Calculated properties

When the reaction O-H* + Hf(OEt)4 → O-Hf(OEt)3* + EtOH (first ligand exchange) on SiO2(101) surface (α-cristobalite) bearing 4.9 OH/nm² as single silanols (1.63 nm² surface cell) is calculated with rev-vdW-DF2//r²SCAN+rVV10 (remark: not checked against measurements), the energy of adsorption before reaction, with negative values for bound states is -1.42 eV, the reaction energy ΔE, separated reactants → separated products is -1.08 eV, the reaction energy at the most stable site found, from separated reactants to separated products is -1.14 eV, the energy change from separated reactants to products still adsorbed on the surface is -1.92 eV and the desorption energy of the gas-phase product is 0.84 eV.
We ran HSE06-D3(BJ)//r²SCAN+rVV10 on the etch step (*Si)2(*SiBr)SiBr + HBr(g) → (*Si)(*SiBr)SiBr2 + *SiH (HBr breaking the Si-Si back bond) on Si(100)-(2×1), with one Br on each dimer atom (1.18 nm² cell) (remark: not checked against measurements) and found that its energy of adsorption before the reaction step (negative if bound) is -0.22 eV and its reaction energy from the separated reactants to the product, at the best site found is 0.52 eV.